First-principles data

crystal, system, method, remark, isotropic HFCC of ²⁹Si [MHz], anisotropic ²⁹Si hyperfine constant b (A∥ = a + 2b) [MHz]
4H-silicon carbide, "Si-site Be complexed with Si-site Sc, 4H polytype, charge -2, spin 1/2, on the hexagonal site of Si and the quasi-cubic site of Si, about Cs symmetry, nucleus: Si with 4 C at 1.83 to 1.90 Å, 1.83 Å from the atom with the most spin, mean of 2 alike", PBEsol on HSE06 geometries, the isotropic part lacks core polarization, 20.2, 0.02
diamond cubic silicon, "substitutional Pt complexed with the Li interstitial, charge 0, spin 1/2, about C1 symmetry, nucleus: Si with 1 Pt at 2.34 Å, 3 Si at 2.37 to 2.38 Å and 1 Li at 2.66 Å, 2.34 Å from the atom with the most spin", PBEsol on HSE06 geometries, "the ground state is unsure; rough, as it's sensitive to the k-mesh; the isotropic part lacks core polarization", 9.85, 0.45